* Au1 Bi1 O6 Sr2 (C2/m): HISS calculated bandgap energy 3.67 eV
* Au2 Ga1 La1 Ti1 (I-4m2): optB86b-vdW calculated bandgap energy 0.00 eV
* YAlO3 (yttrium orthoaluminate) (R32): r2SCAN meta-GGA conduction-band effective mass 0.55 m_0
* Zr6Cr3CuIr2 (Cmmm): SevenNet-0 (machine-learned potential) lowest optical phonon frequency at Γ (imaginary shown as negative) 45.15 cm⁻¹